Relaxed structures from a DFT study of these cases:
- N on C's site with added H near the interface of nitrided SiO2 on the polar faces of 4H-SiC
- N on C's site near the interface of nitrided SiO2 on the polar faces of 4H-SiC

They can include metastable forms and reference structures, such as a clean host or a free molecule. Learned potentials proposed many of the starting structures, and made any amorphous part.

A periodic cell (C82H3N14O62Si122, net moment 1 μB), relaxed in r2SCAN:
283
Lattice="11.0972 0 0 -0.4268 11.089 0 -0.4669 -0.38 26.8402" pbc="T T T"
C 7.986 0.702 0.546
C 2.027 2.06 0.715
C 3.287 7.288 0.696
C 0.21 7.948 0.688
C 10.13 2.94 0.799
C 6.341 6.516 0.757
N 5.006 1.378 0.925
C 1.215 5.059 0.866
N 8.375 8.786 0.888
N 5.406 9.566 0.868
N 2.45 10.25 0.941
N 10.544 10.971 0.9
N 7.095 3.608 0.972
N 4.194 4.285 0.974
N 9.251 5.824 1.006
Si 9.729 1.136 1.311
Si 5.028 7.854 1.283
Si 1.995 8.551 1.333
Si 10.047 9.288 1.298
Si 7.104 10.008 1.256
Si 1.578 0.324 1.363
Si 6.682 1.903 1.353
Si 3.758 2.588 1.365
Si 0.764 3.333 1.427
Si 8.777 4.135 1.433
Si 5.843 4.777 1.438
Si 2.945 5.515 1.428
Si 8.05 7.077 1.406
Si 4.139 10.758 1.364
Si -0.158 6.25 1.468
C 9.684 1.133 3.215
C 6.71 1.857 3.244
C 4.994 7.773 3.2
C 1.993 8.498 3.231
C 10.126 9.238 3.212
C 7.13 10.029 3.187
C 1.579 0.379 3.252
C 3.713 2.591 3.261
C 0.746 3.334 3.294
C 8.832 4.088 3.3
C 5.856 4.828 3.304
C 2.883 5.564 3.296
C -0.119 6.288 3.319
C 7.98 7.057 3.281
C 4.143 10.733 3.251
Si 8.839 10.486 3.848
Si 6.277 0.14 3.879
Si 3.288 0.869 3.892
Si 0.301 1.604 3.887
Si 8.408 2.353 3.89
Si 5.426 3.089 3.9
Si 2.454 3.829 3.914
Si 10.547 4.561 3.924
Si 7.557 5.328 3.923
Si 4.584 6.062 3.907
Si 1.591 6.786 3.908
Si 9.69 7.538 3.907
Si 6.7 8.297 3.861
Si 3.711 9.006 3.864
Si 0.722 9.739 3.874
C 6.276 0.137 5.782
C 3.291 0.872 5.789
C 0.301 1.607 5.779
C 8.413 2.35 5.785
C 5.433 3.092 5.79
C 2.448 3.834 5.799
C 10.549 4.569 5.804
C 7.558 5.323 5.804
C 4.58 6.062 5.796
C 1.588 6.79 5.799
C 9.689 7.536 5.796
C 6.695 8.281 5.771
C 3.712 9.003 5.773
C 0.728 9.735 5.774
C 8.838 10.478 5.756
Si 1.582 0.369 6.399
Si 9.691 1.109 6.395
Si 6.708 1.859 6.415
Si 3.728 2.599 6.411
Si 0.736 3.335 6.407
Si 8.834 4.083 6.407
Si 5.853 4.823 6.421
Si 2.876 5.563 6.416
Si -0.126 6.304 6.413
Si 7.979 7.049 6.418
Si 4.995 7.783 6.418
Si 2.009 8.512 6.416
Si 10.119 9.258 6.412
Si 7.129 9.997 6.404
Si 4.142 10.728 6.412
C 1.585 0.365 8.284
C 9.691 1.105 8.277
C 6.708 1.862 8.307
C 3.733 2.604 8.292
C 0.737 3.337 8.291
C 8.829 4.09 8.282
C 5.849 4.821 8.312
C 2.878 5.564 8.3
C -0.13 6.311 8.295
C 7.982 7.046 8.313
C 4.992 7.778 8.315
C 2.007 8.512 8.319
C 10.122 9.26 8.312
C 7.129 9.995 8.3
C 4.141 10.727 8.314
Si -0.116 -0.104 8.938
Si 7.987 0.629 8.935
Si 4.999 1.369 8.939
Si 2.034 2.081 8.889
Si 10.095 2.839 8.87
Si 7.133 3.593 8.938
Si 4.145 4.328 8.949
Si 1.164 5.093 8.896
Si 9.268 5.806 8.935
Si 6.273 6.547 8.945
Si 8.413 8.773 8.941
Si 5.423 9.497 8.947
Si 3.286 7.283 8.958
Si 0.298 8.024 8.956
Si 2.431 10.234 8.954
C 10.089 2.84 10.723
C -0.106 -0.095 10.847
C 7.989 0.634 10.834
C 4.996 1.37 10.835
C 2.045 2.073 10.753
C 7.14 3.601 10.835
C 1.165 5.109 10.762
C 9.273 5.804 10.839
C 6.277 6.549 10.842
C 8.415 8.782 10.836
C 4.147 4.33 10.861
C 3.275 7.277 10.881
C 0.293 8.024 10.883
C 5.416 9.489 10.851
C 2.424 10.225 10.877
Si 0.733 3.335 11.165
Si 9.708 1.147 11.441
Si 6.703 1.875 11.445
Si 8.867 4.066 11.444
Si 7.993 7.052 11.443
Si 1.6 0.401 11.506
Si 3.703 2.597 11.468
Si 5.865 4.825 11.482
Si 2.848 5.541 11.492
Si -0.124 6.28 11.493
Si 4.987 7.753 11.493
Si 1.992 8.505 11.468
Si 10.117 9.28 11.48
Si 7.123 10.002 11.457
Si 4.139 10.734 11.464
C 0.736 3.32 12.893
C 9.724 1.172 13.34
C 6.68 1.879 13.318
C 7.987 7.061 13.311
C 7.114 10.007 13.349
C 3.687 2.618 13.38
C 8.902 4.054 13.371
C 5.904 4.83 13.399
C 2.823 5.516 13.431
C -0.125 6.262 13.448
C 4.953 7.719 13.412
N 1.97 8.493 13.369
C 10.123 9.308 13.391
C 4.129 10.707 13.356
C 1.602 0.404 13.495
Si 0.354 1.823 13.92
Si 8.405 2.357 13.931
Si 2.211 3.733 13.909
Si -0.371 4.375 13.917
Si 7.656 5.332 13.932
Si 9.667 7.585 13.949
Si 3.703 8.988 13.908
Si 6.254 0.151 13.958
Si 3.337 0.893 14.002
Si 5.422 3.127 13.997
Si 6.688 8.268 13.982
Si 8.81 10.558 13.956
Si 4.556 5.961 14.056
Si 1.553 6.683 14.106
Si 0.687 9.774 14.084
C 0.736 3.287 15.217
H 6.686 8.252 15.463
O 3.434 8.922 15.507
O 3.636 0.963 15.634
O 8.386 2.189 15.574
O 7.939 5.455 15.551
O 8.55 10.734 15.593
N 6.297 0.404 15.703
O 4.543 5.681 15.701
N 9.501 7.778 15.669
N 5.376 3.103 15.761
N 0.742 9.411 15.804
N 1.627 6.792 15.863
Si 7.92 0.753 16.203
Si 5.053 1.464 16.299
H 0.721 3.261 16.306
Si 2.122 8.428 16.311
Si 8.971 6.329 16.436
Si 5.009 4.497 16.737
O 10.343 5.452 16.714
Si -0.63 8.778 16.694
Si 0.598 6.253 17.186
O 6.12 5.179 17.717
O 0.048 7.698 17.716
O 7.916 0.868 17.783
O 3.914 3.935 17.839
O 8.214 6.792 17.758
O 2.621 8.426 17.822
O 9.78 9.704 17.825
O 4.899 1.515 17.917
Si 6.867 6.356 18.53
O 1.157 5.658 18.607
O 5.942 7.678 18.701
O 0.264 0.67 18.847
Si 3.994 2.591 18.759
O 2.508 1.995 18.97
Si 10.008 10.474 19.226
Si 7.617 0.381 19.285
O 6.014 10.346 19.329
O 2.057 10.423 19.348
Si 2.467 8.861 19.361
Si 1.715 0.746 19.573
O 8.99 -0.272 19.79
Si 5.529 8.842 19.753
O 7.435 5.814 19.936
Si 0.681 6.376 20.029
O 3.938 8.789 20.011
O 7.419 1.73 20.146
O 10.14 6.218 20.112
O 1.428 7.838 20.083
O 4.625 2.805 20.222
O -0.376 9.81 20.562
Si 8.803 5.523 20.754
O 8.926 3.895 20.866
O 6.226 8.451 21.149
O 1.428 0.857 21.177
Si 7.919 2.71 21.348
O 1.192 5.656 21.391
Si 5.126 2.615 21.744
Si 0.21 10.671 21.834
O 6.546 3.386 21.904
O 5.439 1.072 22.154
O 8.572 6.143 22.218
O 7.592 10.43 22.164
O 8.653 1.84 22.504
Si 6.605 9.207 22.511
O 10.524 0.046 22.772
O 3.982 3.118 22.752
O 1.26 9.899 22.799
Si 8.969 0.33 23.008
Si 1.293 5.783 22.998
O 5.307 9.809 23.255
O 2.345 6.924 23.442
Si 5.278 0.239 23.535
O 1.832 4.373 23.544
Si 7.729 6.61 23.495
O 7.338 8.164 23.456
O 6.397 5.704 23.664
O -0.101 6.126 23.73
O 3.715 0.227 23.863
Si 3.184 3.661 24.039
Si 2.036 10.357 24.158
O 8.621 0.01 24.573
O 4.59 7.317 24.686
O 6.139 0.869 24.776
O 4.2 4.679 24.778
Si 5.297 5.861 24.828
O 8.636 6.531 24.809
Si 2.994 7.524 24.789
O 2.577 9.06 24.93
O 1.503 0.13 25.122
O 2.646 2.533 25.066
Si 10.127 6.049 25.096
O -0.056 2.155 25.205
O 8.269 2.366 25.347
Si 7.599 0.865 25.516
O 9.984 4.466 25.457
Si 1.421 1.651 25.681
Si 9.734 2.909 25.822
O 2.53 6.701 26.117
O -0.287 7.145 26.116
O 6.131 5.865 26.206
H 0.794 4.685 26.616

A periodic cell (C82H3N14O62Si122, charge -1), relaxed in r2SCAN:
283
Lattice="11.0972 0 0 -0.4268 11.089 0 -0.4669 -0.38 26.8402" pbc="T T T"
C 7.979 0.698 0.54
C 2.019 2.056 0.711
C 3.279 7.286 0.693
C 0.201 7.944 0.684
C 10.122 2.938 0.794
C 6.332 6.512 0.754
N 4.997 1.373 0.921
C 1.207 5.054 0.86
N 8.367 8.782 0.885
N 5.398 9.562 0.865
N 2.442 10.245 0.938
N 10.537 10.967 0.894
N 7.087 3.604 0.968
N 4.185 4.28 0.969
N 9.242 5.82 1.002
Si 9.722 1.131 1.309
Si 5.02 7.849 1.284
Si 1.987 8.547 1.334
Si 10.039 9.285 1.298
Si 7.096 10.003 1.257
Si 1.57 0.32 1.362
Si 6.673 1.898 1.352
Si 3.75 2.584 1.365
Si 0.756 3.329 1.427
Si 8.768 4.132 1.433
Si 5.834 4.773 1.437
Si 2.937 5.511 1.427
Si 8.041 7.072 1.406
Si 4.131 10.754 1.364
Si -0.166 6.246 1.466
C 1.571 0.373 3.248
C 9.677 1.129 3.21
C 6.703 1.851 3.24
C 4.986 7.768 3.197
C 1.985 8.492 3.228
C 10.119 9.234 3.207
C 7.121 10.024 3.183
C 4.134 10.728 3.248
C 3.705 2.586 3.257
C 0.739 3.329 3.29
C 8.824 4.083 3.295
C 5.848 4.824 3.299
C 2.875 5.559 3.292
C -0.126 6.282 3.314
C 7.972 7.052 3.277
Si 8.83 10.482 3.848
Si 6.268 0.135 3.882
Si 3.28 0.864 3.896
Si 0.294 1.599 3.887
Si 8.4 2.347 3.89
Si 5.419 3.084 3.901
Si 2.447 3.825 3.917
Si 10.54 4.556 3.924
Si 7.549 5.323 3.923
Si 4.576 6.058 3.909
Si 1.584 6.781 3.91
Si 9.683 7.533 3.907
Si 6.691 8.292 3.864
Si 3.703 9.001 3.869
Si 0.715 9.734 3.876
C 6.267 0.131 5.779
C 3.284 0.867 5.787
C 0.295 1.599 5.776
C 8.406 2.343 5.778
C 5.425 3.087 5.785
C 2.442 3.83 5.796
C 10.542 4.562 5.798
C 7.55 5.317 5.798
C 4.573 6.058 5.793
C 1.581 6.784 5.796
C 9.682 7.53 5.788
C 6.686 8.276 5.768
C 3.704 8.998 5.773
C 0.721 9.73 5.77
C 8.829 10.473 5.75
Si 1.576 0.362 6.405
Si 9.683 1.103 6.396
Si 6.7 1.853 6.417
Si 3.722 2.594 6.416
Si 0.73 3.328 6.411
Si 8.826 4.076 6.408
Si 5.845 4.817 6.426
Si 2.87 5.56 6.423
Si -0.135 6.298 6.413
Si 7.971 7.043 6.417
Si 4.986 7.778 6.427
Si 2.001 8.506 6.426
Si 10.111 9.251 6.412
Si 7.12 9.992 6.41
Si 4.133 10.722 6.423
C 1.581 0.355 8.283
C 9.684 1.098 8.269
C 6.7 1.856 8.298
C 3.728 2.598 8.289
C 0.732 3.329 8.285
C 8.82 4.08 8.274
C 5.842 4.814 8.308
C 2.872 5.561 8.3
C -0.139 6.301 8.283
C 7.973 7.037 8.3
C 4.982 7.772 8.315
C 1.997 8.504 8.318
C 10.114 9.253 8.299
C 7.12 9.989 8.297
C 4.13 10.719 8.318
Si -0.123 -0.113 8.939
Si 7.979 0.625 8.937
Si 4.995 1.362 8.949
Si 2.032 2.07 8.893
Si 10.089 2.832 8.869
Si 7.124 3.583 8.943
Si 1.157 5.088 8.895
Si 9.259 5.798 8.931
Si 8.406 8.763 8.937
Si 4.139 4.322 8.955
Si 6.266 6.541 8.951
Si 3.275 7.282 8.979
Si 0.285 8.015 8.959
Si 5.415 9.489 8.964
Si 2.421 10.218 8.975
C 2.045 2.058 10.75
C 10.086 2.831 10.713
C -0.113 -0.104 10.837
C 7.986 0.634 10.824
C 4.992 1.363 10.832
C 7.131 3.587 10.833
C 1.16 5.098 10.751
C 9.262 5.793 10.821
C 6.268 6.542 10.833
C 8.411 8.767 10.815
C 4.141 4.325 10.857
C 3.259 7.278 10.894
C 0.274 8.009 10.86
C 5.413 9.481 10.857
C 2.411 10.201 10.891
Si 0.732 3.325 11.157
Si 9.706 1.138 11.44
Si 8.859 4.059 11.438
Si 7.981 7.045 11.445
Si 1.591 0.383 11.512
Si 6.697 1.859 11.472
Si 3.706 2.593 11.474
Si 5.862 4.822 11.485
Si 2.841 5.539 11.497
Si -0.136 6.265 11.485
Si 4.978 7.746 11.526
Si 10.105 9.271 11.475
Si 7.134 9.997 11.458
Si 4.131 10.723 11.483
Si 1.964 8.483 11.555
C 0.742 3.315 12.88
C 9.739 1.179 13.333
C 6.698 1.863 13.341
C 8.001 7.059 13.293
N 1.757 8.412 13.334
C 7.178 10.016 13.311
C 4.133 10.774 13.319
C 3.685 2.622 13.382
C 8.901 4.05 13.35
C 5.903 4.822 13.393
C 2.812 5.529 13.425
C -0.14 6.23 13.436
C 4.999 7.665 13.393
C 10.108 9.307 13.379
C 1.605 0.381 13.494
Si 0.368 1.821 13.903
Si 8.409 2.362 13.923
Si 2.213 3.747 13.897
Si -0.381 4.369 13.894
Si 7.66 5.341 13.911
Si 9.661 7.573 13.935
Si 8.822 10.562 13.93
Si 6.27 0.063 14.011
Si 3.35 0.882 14.002
Si 5.437 3.118 13.989
Si 4.555 5.973 14.036
Si 1.537 6.753 14.043
Si 6.682 8.321 14.035
Si 0.713 9.697 14.037
Si 4.424 9.199 14.291
C 0.736 3.293 15.198
O 7.944 5.439 15.536
H 6.849 8.133 15.494
O 3.401 8.943 15.517
O 3.666 0.969 15.637
O 8.442 2.227 15.571
O 8.575 10.762 15.576
N 6.343 0.477 15.747
O 4.536 5.705 15.692
N 9.507 7.762 15.658
N 5.368 3.131 15.757
N 1.604 6.803 15.828
N 0.717 9.418 15.787
Si 7.965 0.796 16.2
Si 5.076 1.494 16.302
H 0.716 3.27 16.288
Si 2.098 8.432 16.266
Si 8.977 6.314 16.415
Si 4.996 4.52 16.719
O 10.347 5.437 16.705
Si -0.638 8.774 16.675
Si 0.597 6.262 17.153
O 6.107 5.187 17.717
O 0.022 7.69 17.713
O 8.002 0.904 17.789
O 3.9 3.961 17.834
O 8.23 6.768 17.75
O 2.571 8.412 17.797
O 9.768 9.697 17.82
O 4.908 1.55 17.925
Si 6.873 6.361 18.508
O 1.156 5.668 18.588
Si 3.987 2.618 18.747
O 5.963 7.695 18.672
O 0.263 0.669 18.838
O 2.506 2.008 18.969
Si 10.006 10.47 19.211
Si 7.641 0.395 19.264
Si 2.461 8.863 19.325
O 2.059 10.43 19.338
O 6.032 10.363 19.292
Si 1.716 0.751 19.556
Si 5.535 8.862 19.709
O 8.999 -0.268 19.807
O 7.425 5.829 19.93
Si 0.68 6.389 20.001
O 3.944 8.803 19.959
O 7.416 1.73 20.147
O 10.137 6.227 20.108
O 1.436 7.846 20.082
O 4.609 2.834 20.221
O -0.372 9.806 20.551
Si 8.797 5.532 20.735
O 8.919 3.902 20.854
O 6.217 8.474 21.119
O 1.427 0.86 21.165
Si 7.918 2.715 21.338
O 1.185 5.666 21.374
Si 5.121 2.622 21.732
Si 0.209 10.673 21.816
O 6.544 3.385 21.904
O 5.425 1.075 22.14
O 8.566 6.138 22.209
O 7.577 10.444 22.168
O 8.655 1.85 22.5
Si 6.591 9.215 22.486
O 10.521 0.046 22.758
O 3.987 3.119 22.757
O 1.256 9.906 22.792
Si 8.968 0.338 22.998
Si 1.285 5.787 22.977
O 5.29 9.808 23.237
O 2.337 6.926 23.437
O 7.321 8.164 23.43
Si 5.271 0.24 23.519
O 1.828 4.377 23.526
Si 7.721 6.613 23.478
O 6.389 5.707 23.66
O -0.105 6.124 23.723
O 3.712 0.232 23.865
Si 3.176 3.667 24.031
Si 2.029 10.362 24.149
O 8.63 0.018 24.568
O 4.581 7.321 24.683
O 6.141 0.863 24.76
O 4.187 4.688 24.776
Si 5.289 5.866 24.824
O 8.63 6.544 24.794
Si 2.983 7.526 24.783
O 2.566 9.062 24.922
O 1.497 0.136 25.114
O 2.634 2.542 25.061
Si 10.118 6.052 25.084
O -0.063 2.162 25.203
O 8.259 2.369 25.345
O 9.967 4.47 25.45
Si 7.597 0.863 25.508
Si 1.414 1.655 25.677
Si 9.724 2.912 25.818
O 2.52 6.704 26.113
O -0.296 7.143 26.111
O 6.122 5.867 26.201
H 0.786 4.68 26.611

A periodic cell (C82H3N14O62Si122, charge -1), relaxed in r2SCAN:
283
Lattice="11.0972 0 0 -0.4268 11.089 0 -0.4669 -0.38 26.8402" pbc="T T T"
C 7.997 0.717 0.534
C 2.032 2.08 0.715
C 3.288 7.305 0.709
C 0.208 7.973 0.705
C 10.134 2.959 0.798
C 6.345 6.533 0.766
N 5.013 1.397 0.922
C 1.22 5.081 0.865
N 8.384 8.805 0.89
N 5.414 9.584 0.868
N 2.458 10.27 0.946
N 10.551 10.99 0.9
N 7.103 3.63 0.972
N 4.201 4.306 0.976
N 9.258 5.847 1.011
Si 9.735 1.154 1.308
Si 6.691 1.921 1.346
Si 5.034 7.872 1.286
Si 2 8.572 1.342
Si 10.052 9.311 1.31
Si 7.113 10.026 1.256
Si 1.585 0.344 1.365
Si 3.766 2.609 1.364
Si 0.769 3.354 1.426
Si 8.784 4.156 1.435
Si 5.85 4.796 1.445
Si 2.95 5.533 1.435
Si 8.057 7.097 1.41
Si 4.148 10.777 1.364
Si -0.15 6.272 1.477
C 9.693 1.154 3.211
C 6.723 1.876 3.237
C 5.004 7.792 3.2
C 2.002 8.518 3.234
C 10.134 9.261 3.217
C 7.141 10.048 3.184
C 4.154 10.753 3.248
C 1.588 0.399 3.25
C 3.723 2.611 3.257
C 0.755 3.355 3.291
C 8.842 4.109 3.3
C 5.867 4.847 3.306
C 2.892 5.582 3.299
C -0.109 6.308 3.323
C 7.991 7.077 3.282
Si 6.29 0.161 3.876
Si 3.299 0.89 3.891
Si 0.309 1.627 3.885
Si 8.419 2.374 3.891
Si 5.438 3.107 3.9
Si 2.464 3.848 3.917
Si 10.559 4.582 3.928
Si 7.568 5.348 3.927
Si 4.594 6.082 3.91
Si 1.602 6.806 3.915
Si 9.701 7.559 3.913
Si 6.71 8.317 3.864
Si 3.722 9.026 3.867
Si 0.732 9.76 3.879
Si 8.848 10.508 3.851
C 6.296 0.159 5.772
C 3.305 0.894 5.78
C 0.313 1.631 5.771
C 8.428 2.373 5.781
C 5.447 3.112 5.786
C 2.462 3.855 5.797
C 10.564 4.591 5.804
C 7.573 5.344 5.803
C 4.595 6.082 5.794
C 1.603 6.811 5.8
C 9.704 7.557 5.795
C 6.71 8.302 5.77
C 3.727 9.024 5.769
C 0.741 9.757 5.771
C 8.852 10.501 5.754
Si 1.594 0.395 6.392
Si 9.706 1.131 6.396
Si 6.725 1.88 6.415
Si 3.742 2.62 6.412
Si 0.75 3.357 6.413
Si 8.85 4.106 6.413
Si 5.867 4.842 6.424
Si 2.891 5.584 6.422
Si -0.111 6.325 6.419
Si 7.995 7.068 6.424
Si 5.009 7.803 6.42
Si 2.024 8.534 6.423
Si 10.134 9.278 6.416
Si 7.145 10.019 6.406
Si 4.162 10.752 6.403
C 1.598 0.393 8.262
C 9.71 1.124 8.272
C 6.73 1.885 8.299
C 3.75 2.625 8.284
C 0.753 3.36 8.289
C 8.849 4.112 8.282
C 5.866 4.84 8.307
C 2.895 5.585 8.296
C -0.111 6.332 8.293
C 8.002 7.062 8.312
C 5.01 7.796 8.308
C 2.027 8.539 8.314
C 10.139 9.279 8.306
C 7.148 10.013 8.295
C 4.169 10.753 8.286
Si -0.096 -0.087 8.938
Si 8.006 0.648 8.935
Si 5.021 1.39 8.932
Si 2.051 2.101 8.889
Si 10.112 2.858 8.874
Si 7.153 3.615 8.94
Si 1.183 5.117 8.904
Si 6.291 6.565 8.948
Si 8.431 8.789 8.944
Si 5.44 9.516 8.942
Si 2.457 10.277 8.924
Si 4.162 4.348 8.953
Si 9.294 5.828 8.95
Si 3.303 7.303 8.966
Si 0.317 8.046 8.962
C 2.062 2.087 10.746
C 10.104 2.851 10.719
C -0.088 -0.086 10.841
C 8.01 0.647 10.826
C 5.022 1.393 10.819
C 7.164 3.62 10.83
C 1.186 5.121 10.76
C 6.294 6.56 10.836
C 8.435 8.79 10.831
C 5.435 9.502 10.835
C 2.46 10.29 10.797
C 4.163 4.349 10.851
C 9.311 5.826 10.851
C 3.285 7.3 10.875
C 0.317 8.046 10.871
Si 0.75 3.349 11.162
Si 9.73 1.155 11.443
Si 6.726 1.893 11.441
Si 2.019 8.588 11.449
Si 4.167 10.755 11.449
Si 1.614 0.409 11.507
Si 3.726 2.615 11.461
Si 8.893 4.088 11.454
Si 5.878 4.837 11.48
Si 2.854 5.553 11.523
Si -0.065 6.301 11.539
Si 8.012 7.058 11.45
Si 4.999 7.766 11.491
Si 10.137 9.287 11.487
Si 7.14 10.01 11.455
C 0.745 3.317 12.882
N 2.048 8.834 13.155
C 9.742 1.165 13.335
C 6.712 1.896 13.306
C 8.012 7.055 13.31
C 7.134 10.007 13.337
C 4.175 10.728 13.331
C 3.713 2.586 13.361
C 8.924 4.064 13.373
C 5.909 4.835 13.382
C 2.859 5.426 13.427
C 4.945 7.727 13.396
C 10.142 9.285 13.389
C 1.601 0.411 13.518
C -0.047 6.263 13.484
Si 6.28 0.167 13.934
Si 0.372 1.829 13.91
Si 8.432 2.366 13.927
Si 2.238 3.696 13.882
Si -0.339 4.39 13.917
Si 7.65 5.329 13.928
Si 3.66 9.01 13.908
Si 8.836 10.539 13.95
Si 3.356 0.873 14.004
Si 5.436 3.13 13.984
Si 9.716 7.543 13.988
Si 6.694 8.265 13.969
Si 0.767 9.693 14.047
Si 4.545 5.964 14.055
Si 1.673 6.526 14.411
C 0.753 3.269 15.2
H 6.697 8.267 15.448
O 3.479 9.023 15.517
O 3.657 0.974 15.627
O 8.414 2.194 15.566
O 7.821 5.441 15.553
O 8.573 10.733 15.579
N 6.327 0.414 15.678
N 5.384 3.104 15.747
O 4.578 5.687 15.702
N 9.496 7.664 15.695
N 0.791 9.113 15.713
Si 2.223 7.999 16.038
N 1.538 6.194 16.122
Si 7.947 0.753 16.18
Si 5.078 1.458 16.28
H 0.753 3.24 16.288
Si 8.869 6.266 16.48
Si 4.98 4.479 16.736
Si -0.524 8.581 16.699
O 10.092 5.259 16.894
Si 0.436 5.943 17.346
O 2.617 8.107 17.648
O 8.071 6.827 17.747
O 7.942 0.865 17.761
O 3.86 3.877 17.8
O 6.052 5.127 17.786
O -0.045 7.462 17.781
O 9.935 9.624 17.771
O 4.937 1.505 17.899
Si 6.771 6.352 18.555
Si 3.945 2.527 18.704
O 5.81 7.644 18.707
O 2.485 1.849 18.84
O 0.955 5.394 18.803
O 0.131 0.663 18.926
O 1.836 10.247 18.98
Si 2.379 8.712 19.101
Si 7.596 0.297 19.22
O 5.928 10.34 19.228
Si 9.982 10.364 19.193
Si 1.677 0.602 19.43
Si 5.396 8.864 19.684
O 8.478 10.582 19.678
O 3.802 8.857 19.871
O 7.356 5.865 19.982
O 1.404 7.751 20.002
O 7.431 1.618 20.136
Si 0.586 6.335 20.083
O 4.507 2.736 20.204
O 10.04 6.275 20.207
O -0.423 9.727 20.565
O 8.854 3.863 20.764
Si 8.727 5.498 20.759
O 1.589 0.65 21.07
O 6.065 8.532 21.115
Si 7.876 2.674 21.283
O 1.108 5.671 21.469
Si 5.06 2.593 21.708
O 6.49 3.354 21.808
Si 0.222 10.608 21.785
O 7.601 10.421 22.133
O 5.387 1.064 22.165
O 8.534 5.969 22.287
O 8.605 1.856 22.487
Si 6.578 9.22 22.46
O 10.536 0.126 22.666
O 3.954 3.146 22.743
O 1.192 9.855 22.853
Si 8.974 0.347 22.954
Si 1.253 5.801 23.052
O 7.332 8.124 23.329
O 5.341 9.821 23.307
Si 7.695 6.575 23.494
O 2.335 6.925 23.473
Si 5.261 0.239 23.551
O 1.793 4.388 23.604
O 6.352 5.693 23.686
O -0.128 6.175 23.785
O 3.697 0.196 23.881
Si 3.162 3.672 24.04
Si 2 10.345 24.174
O 8.634 0.033 24.53
O 4.574 7.33 24.731
O 6.133 0.891 24.779
O 4.169 4.686 24.799
O 8.586 6.573 24.831
Si 2.975 7.532 24.815
Si 5.266 5.864 24.852
O 2.545 9.061 24.97
O 1.48 0.139 25.136
O 2.654 2.521 25.059
Si 10.076 6.084 25.125
O -0.05 2.194 25.208
O 8.272 2.378 25.343
Si 7.609 0.874 25.488
O 9.947 4.495 25.47
Si 1.419 1.664 25.681
Si 9.73 2.932 25.821
O 2.51 6.703 26.139
O -0.319 7.175 26.139
O 6.119 5.861 26.219
H 0.797 4.714 26.615
